Relaxed structures from a DFT study of N2 adsorbed on fluorinated rutile SnO2(110), with 4.7 terminal F and 4.7 bridging F per nm²

They can include metastable forms and reference structures, such as a clean host or a free molecule. Learned potentials proposed many of the starting structures, and made any amorphous part.

A slab (F24N2O84Sn48), relaxed in r2SCAN+rVV10 with the first 78 atoms held:
158
Lattice="11.7086 0 0 4.0184 10.9974 0 0 0 31" pbc="T T F"
F 2.622 1.834 5.001
F 5.241 3.667 5.001
F 7.865 5.499 5.001
F 10.487 7.33 5.001
F 13.108 9.16 5.001
F 4.019 10.996 5
F 7.162 0.92 5.77
F 9.783 2.751 5.77
F 12.404 4.586 5.769
F 3.317 6.419 5.77
F 5.939 8.251 5.77
F 8.559 10.085 5.769
Sn 11.705 0.003 6.897
Sn 2.618 1.837 6.897
Sn 5.239 3.67 6.898
Sn 7.86 5.502 6.898
Sn 10.481 7.336 6.897
Sn 13.102 9.168 6.897
O 9.626 0.186 7.003
O 4.697 1.655 7.011
O 12.247 2.019 7.004
O 7.318 3.487 7.01
O 3.159 3.853 7.006
O 9.939 5.321 7.011
O 5.781 5.686 7.006
O 12.559 7.154 7.012
O 8.402 7.519 7.005
O 3.473 8.987 7.01
O 11.023 9.352 7.005
O 6.094 10.82 7.011
Sn 5.851 0.004 7.1
Sn 8.472 1.837 7.101
Sn 11.093 3.67 7.098
Sn 13.714 5.503 7.1
Sn 4.627 7.336 7.1
Sn 7.248 9.169 7.099
O 7.161 0.921 8.353
O 9.782 2.755 8.352
O 12.402 4.587 8.352
O 3.316 6.42 8.352
O 5.937 8.254 8.352
O 8.558 10.087 8.352
O 11.704 0.006 8.982
O 2.617 1.838 8.983
O 5.239 3.671 8.984
O 7.86 5.503 8.984
O 10.481 7.336 8.983
O 13.102 9.17 8.983
Sn 1.308 0.92 10.277
Sn 3.929 2.753 10.277
Sn 6.55 4.586 10.278
Sn 9.171 6.419 10.278
Sn 11.792 8.252 10.277
Sn 14.413 10.085 10.277
O 9.217 0.771 10.363
Sn 7.162 0.921 10.416
O 5.106 1.071 10.364
O 11.839 2.604 10.364
Sn 9.783 2.753 10.415
O 7.727 2.903 10.363
O 2.751 4.437 10.364
Sn 12.404 4.586 10.414
O 10.348 4.736 10.364
O 5.373 6.27 10.362
Sn 3.317 6.42 10.415
O 12.969 6.569 10.362
O 7.994 8.103 10.363
Sn 5.938 8.252 10.415
O 3.882 8.402 10.363
O 10.614 9.936 10.362
Sn 8.559 10.085 10.415
O 6.503 10.235 10.362
O 11.706 0.004 11.594
O 2.618 1.837 11.595
O 5.239 3.671 11.595
O 7.86 5.504 11.595
O 10.482 7.336 11.595
O 13.102 9.169 11.594
O 7.162 0.92 12.454
O 9.783 2.752 12.453
O 12.405 4.586 12.453
O 3.317 6.419 12.453
O 5.938 8.252 12.453
O 8.559 10.085 12.454
Sn 11.706 0.004 13.632
Sn 2.618 1.837 13.632
Sn 5.239 3.67 13.631
Sn 7.862 5.504 13.635
Sn 10.48 7.335 13.635
Sn 13.103 9.169 13.63
O 9.65 0.154 13.684
O 4.674 1.688 13.683
O 12.271 1.986 13.685
O 7.295 3.522 13.685
O 3.183 3.82 13.685
O 9.917 5.353 13.68
O 5.805 5.652 13.688
O 12.537 7.186 13.685
O 8.425 7.486 13.682
O 3.45 9.02 13.682
O 11.047 9.317 13.688
O 6.071 10.852 13.684
Sn 5.851 0.004 13.772
Sn 8.472 1.838 13.771
Sn 11.094 3.67 13.769
Sn 13.714 5.503 13.77
Sn 4.628 7.336 13.772
Sn 7.248 9.169 13.771
O 7.161 0.923 15.065
O 9.783 2.756 15.065
O 12.402 4.587 15.065
O 3.315 6.421 15.064
O 5.938 8.253 15.065
O 8.558 10.085 15.066
O 11.707 0.003 15.695
O 2.619 1.836 15.695
O 5.239 3.666 15.692
O 7.869 5.504 15.698
O 10.478 7.328 15.698
O 13.107 9.168 15.692
Sn 1.308 0.919 16.947
Sn 3.929 2.753 16.948
Sn 6.548 4.587 16.939
Sn 11.793 8.254 16.938
Sn 14.414 10.085 16.947
O 9.241 0.737 17.037
O 5.082 1.103 17.044
O 11.862 2.571 17.039
O 7.705 2.936 17.043
O 2.776 4.404 17.038
O 5.393 6.237 17.034
Sn 9.173 6.417 16.969
O 12.946 6.6 17.043
O 8.018 8.068 17.047
O 3.859 8.435 17.043
O 10.639 9.906 17.034
O 6.481 10.266 17.044
Sn 9.784 2.751 17.15
Sn 12.406 4.585 17.15
O 10.326 4.767 17.055
Sn 3.316 6.42 17.15
Sn 7.162 0.921 17.15
Sn 5.939 8.25 17.151
Sn 8.56 10.084 17.151
F 11.706 0.005 18.277
F 2.617 1.837 18.277
F 5.24 3.671 18.273
F 7.837 5.503 18.275
F 10.489 7.358 18.275
F 13.101 9.169 18.273
F 7.165 0.919 19.048
F 9.79 2.731 19.049
F 12.422 4.572 19.049
F 3.317 6.416 19.047
F 5.936 8.247 19.049
F 8.564 10.084 19.049
N 9.861 5.43 20.42
N 10.145 5.023 21.393
